Computed values

r2SCAN run on In6Ti5Sc (Immm, orthorhombic) finished: avg. Bader charge (Sc) = 1.29 e, avg. Bader charge (Ti) = 0.86 e, avg. Bader charge (In) = -0.93 e
r2SCAN+rVV10 run on C15H5BBr2Cl4F2N2O (P-1, triclinic) finished: shortest C–H bond length = 1.08 Å, shortest C–N bond length = 1.34 Å, shortest C–O bond length = 1.35 Å, shortest B–F bond length = 1.38 Å, C–C nearest-neighbor distance = 1.38 Å, shortest C–Cl bond length = 1.68 Å
r2SCAN run on AgPd4Fe (Pmmm, orthorhombic) finished: Fe-3d N(EF) per eV per Fe atom = 0.83, Pd-4d N(EF) per eV per Pd atom = 0.35, Ag-4d N(EF) per eV per Ag atom = 0.073
r2SCAN+rVV10 run on Ag3ZrBr7 (Cm) finished: avg. Bader charge (Ag) = 0.51 e, avg. Bader charge (Zr) = 2.24 e, avg. Bader charge (Br) = -0.54 e
r2SCAN run on MoZr (P4/nmm, tetragonal) finished: interband part of Im ε(ω) at a photon energy of 0.5 eV = 97, interband part of Im ε(ω) at a photon energy of 0.75 eV = 61, interband part of Im ε(ω) at a photon energy of 1 eV = 38, interband part of Im ε(ω) at a photon energy of 1.25 eV = 37, interband part of Im ε(ω) at a photon energy of 1.5 eV = 34, interband part of Im ε(ω) at a photon energy of 2 eV = 30
r2SCAN+rVV10 run on Rh2NiBa8 (C2/m, monoclinic) finished: V/N = 45.2 Å³ per atom
r2SCAN run on MgCa2Sr2 (I4/mmm, tetragonal) finished: lightness in the CIE L*a*b* color space = 80, a* value = 5, CIELAB b* = 10, C* = 11
r2SCAN run on ZnAuLaSr (F-43m, cubic) finished: reflection dip wavelength λ_dip = 700 nm, dip reflectance = 55 %